Simulation summary

formula, system, method, remark, "log10 θeq of the intact molecule at 250 °C, neglecting reactions"
amorphous HfO2 with 6.7 OH/nm², "dicarbonyl(cyclopentadienyl)cobalt adsorbed, surface cell area 1.19 nm², p = 10 Pa", transition-state theory on rev-vdW-DF2//r2SCAN+rVV10, not checked against measurements; one patch of a glass that a learned potential made, -7.1
amorphous SiO2 with 4.1 OH per nm², "trihydrido(trimethylamine)aluminium adsorbed on a full inhibitor layer of (dimethylamino)trimethylsilane (bound by SiMe3(NMe2) + H* → SiC3H9* + C2H7N; 2.8 per nm²), 1.45 nm² cell, gas at 10 Pa", transition-state theory on r2SCAN+rVV10, not checked against measurements; one patch of a glass that a learned potential made; the slab has a lower form; with estimated vibrations, -9.0
bare TiN(100) surface, "bis(cyclopentadienyl)nickel adsorbed on a full inhibitor layer of butanethiol (bound by BuSH → C4H9S* + ½ H2; 5.6 per nm²), surface cell area 1.78 nm², p = 10 Pa", transition-state theory on optB88-vdW//r2SCAN+rVV10, not checked against measurements; the reference layer relaxed to a lower form; with estimated vibrations, -8.4
"O-precovered Ru(0001) (θ = 0.25 ML, hcp hollows, 2×2 structure)", "MoCl5 adsorbed, surface cell area 1.01 nm², p = 10 Pa", transition-state theory on optB88-vdW//r2SCAN+rVV10, not checked against measurements, 0.0
W(110) (clean surface), "tricarbonyl(cycloheptatriene)molybdenum adsorbed on a full inhibitor layer of butanal (bound by butanal → C4H7O* + ½ H2; 4.0 per nm²), less one molecule per cell,, surface cell area 1.48 nm², p = 10 Pa", transition-state theory on rev-vdW-DF2//r2SCAN+rVV10, "not checked against measurements; the adsorbed molecule has taken so much charge that it has all but reacted; the inhibitors move aside, over an unknown barrier; with estimated vibrations", 0.0
bare Cu(111), "bis(ethylcyclopentadienyl)ruthenium adsorbed on a full inhibitor layer of (dimethylamino)dimethyl(octyl)silane (bound by SiMe2(nOct)(NMe2) → SiC12H28N* + ½ H2; 1.3 per nm²), 1.48 nm² cell, gas at 10 Pa", transition-state theory on r2SCAN+rVV10, not checked against measurements; with estimated vibrations, -8.0